First-principles data

Compound; System; Functional; Remark; Binding energy (positive if bound) relative to 2 separate atoms of interstitial H 5.0 Å into the amorphous Al2O3 (Fermi level at the VBM of In0.5Ga0.5As) [eV]; Binding energy (positive if bound) relative to 2 separate atoms of interstitial H 5.0 Å into the amorphous Al2O3 (Fermi level at mid-gap of In0.5Ga0.5As) [eV]; Binding energy (positive if bound) relative to 2 separate atoms of interstitial H 5.0 Å into the amorphous Al2O3 (Fermi level at the CBM of In0.5Ga0.5As) [eV]
O vacancy decorated with 2 H near the interface of Al₂O₃ on an As-terminated In₀.₅Ga₀.₅As(001) substrate; 1.0 Å into the amorphous Al2O3 from interface 1, the upper As-terminated (001) face of In0.5Ga0.5As against Al2O3; r2SCAN meta-GGA; "one site in one model; includes a wider rearrangement of the stack; not checked against measurements"; 0.45; 0.26; 0.07